Computed values

According to WC, TaTiNb₅Pd (Immm) has a density of states within about 0.2 eV of the Fermi level of 1.312 states/eV per atom.
At the HSE06 hybrid DFT level, BaPd₂As₂ (P4/mmm) (at 3 gigapascals) shows a density of states within about 0.2 eV of the Fermi level of 0.204 states/eV per atom.
According to HSE06 hybrid DFT, FeRh₄ZnPb₂ (P4/mmm) has a density of states within about 0.2 eV of the Fermi level of 0.252 states/eV per atom, a spin polarisation near the Fermi level of -19.48 % and a largest spin moment on one atom of 3.517 μB.
At the HSE06 hybrid DFT level, Ga4NAs2Sb (R3m) shows a density of states within about 0.2 eV of the Fermi level of 0.075 states/eV per atom.